PBE+D3(BJ) gives CdI2-type platinum dioxide a computed minimum direct band gap of 1.921 eV.